First-principles data

Ta2Ru3Co3 (P4mm, tetragonal), neutral cobalt monovacancy (V(Co)) (next to 6 Co, 2 Ru and 4 Ta), supercell of 32 atoms by AM05 → average DOS within approximately ±0.4 eV of the Fermi level 1.170 states/eV per atom
4H-BaCrO3 (P63/mmc), neutral O vacancy (site 2 of 2), 40-atom cell, from the pure elements by PBEsol (remark: not the ground state) → energy of formation 3.38 eV
HfZr3Se12 (Cm, monoclinic) by LDA (remark: doubtful: it includes the strain energy of another functional's geometry) → enthalpy of formation -1.07 eV per atom
MgScGa (Pnma, orthorhombic), (100) surface, film thickness 13.0 Å by r²SCAN → work function 2.85 eV
MgVO3 (Cmcm, orthorhombic), substitutional germanium on the magnesium site (Ge(Mg)), 1 of 8 replaced by r2SCAN+D3(BJ)-ATM (remark: doubtful: it includes the strain energy of another functional's geometry) → energy of substitution 4.87 eV
KYSiS4 (P21), Zr substituting for Y, 1 in 4 by r²SCAN → net spin magnetic moment per cell 1 μB, maximum local spin moment 0.589 μB
In3GaAl2Sb6 (P2, monoclinic), neutral indium monovacancy (V(In)) (site 1 of 2), relative to the pure elements, supercell of 24 atoms by TM (remark: doubtful: it includes the strain energy of another functional's geometry) → energy of formation 2.33 eV
SrLa3Zn2 (P4/mmm), (101) surface, 14.5 Å film by r²SCAN → surface formation energy 0.81 J m⁻²
Au4Si (C2221), Sn substituting for Si, 1 in 6 by OFR2 → average DOS within approximately ±0.4 eV of the Fermi level 0.175 states/eV per atom
Ru4Al3Ge3 (Cmmm, orthorhombic) by r²SCAN → average DOS within approximately ±0.4 eV of the Fermi level 0.541 states/eV per atom, energy relative to the composition-weighted average of Ru2Al3 and Ru2Ge3 in their I4/mmm forms -25.07 meV atom⁻¹
Zr2Ta2MoC5 (C2/m, monoclinic) by r2SCAN+SOC → average DOS within approximately ±0.4 eV of the Fermi level 0.275 states/eV per atom
Si3Ge2Sn (Cm), (010) surface, 8.0 Å film, hydrogen-capped by PBEsol → computed VBM–CBM gap 1.00 eV
SnGe3O8 (P2/m, monoclinic), substitutional zirconium on the tin site (Zr(Sn)), 1 of 4 replaced by AM05 → computed largest spacing between adjacent energy levels near the Fermi level 1.609 eV, computed occupied-unoccupied gap 1.609 eV
Ba2CaBiO6 (R-3, rhombohedral), (11-20) surface, film thickness 9.2 Å by PBEsol → work function 5.96 eV
Ag2SnSe3 (Fdd2), Cd substituting for Ag (site 1 of 3), 1 in 8 by PBEsol → cell parameter a 8.539 Å, b 25.61 Å, unit cell dimension c 11.97 Å, average distance from the impurity site to the 4 nearest atoms 2.670 Å, ΔV/V (per-atom volumes) 1.745 %
Sr2Pt3AuSi4 (P-4m2, tetragonal), substitutional gallium on the gold site (Ga(Au)), 1 of 4 replaced by r²SCAN → average DOS within approximately ±0.4 eV of the Fermi level 0.382 states/eV per atom
IrCuAl2 (Cmme), Pb substituting for Ir, 25% Pb by PBEsol → average DOS within approximately ±0.4 eV of the Fermi level 0.307 states/eV per atom
AgAuAl2O4 (P-6m2, hexagonal), neutral gold monovacancy (V(Au)), relative to the pure elements, supercell of 32 atoms by optB88-vdW (remark: doubtful: it includes the strain energy of another functional's geometry) → energy of formation 0.35 eV
BaCuCrAs2 (I-4m2, tetragonal), neutral chromium monovacancy (V(Cr)), supercell of 25 atoms by PBEsol+DMFT → largest paramagnetic-state d-shell local moment at long times 2.643 μB, maximum instantaneous local moment of a d shell 3.163 μB
Ti2VMo5N4 (Pmm2, orthorhombic), neutral nitrogen self-interstitial (N(i)), relative to the pure elements, supercell of 24 atoms by PET-OMat-S (machine-learned potential) → energy of formation -2.82 eV
Cs2ZnF5 (P4/mmm, tetragonal), neutral fluorine monovacancy (V(F)) (6-fold site), supercell of 32 atoms by r²SCAN → mean outward NN displacement Δr around the defect 0.105 Å, maximum displacement of a host atom from its unrelaxed position 0.148 Å
YAl (Pm-3m, cubic), (110) surface, film thickness 10.1 Å by r²SCAN → mean nearest-neighbor separation 3.099 Å, separation of the film's two opposite outermost atomic planes 8.038 Å, min. internuclear distance 3.083 Å
BiSe2Cl4 (P-1, triclinic) by rev-vdW-DF2 → atomic volume 29.8 A^3/atom
Ta3GaC (Cmcm, orthorhombic), substitutional hafnium on the tantalum site (Hf(Ta)) (15-fold site), 1 of 18 replaced by PBEsol → energy of substitution -0.32 eV